{"compound": "SiH₃SiHSiH₃* on Si-terminated C54-TiSi₂(111) precovered by I* at 5.9 nm⁻²", "system": "supercell area of 1.36 nm²", "method": "rev-vdW-DF2", "remark": "the surface itself rearranges; the layer rearranges into a higher form than its reference, and a lower one may exist; the layer has a lower arrangement that the search missed", "shortest Si(adsorbate)–Si(surface) bond length [angstrom]": 2.34, "shortest Si-Ti distance (adsorbate Si, surface Ti) [angstrom]": 3.02, "shortest H-Ti distance (adsorbate H, surface Ti) [angstrom]": 2.12, "r_max(Si–H), adsorbate-internal bonds [angstrom]": 1.57, "longest Si-Si bond length in the adsorbate [angstrom]": 2.37}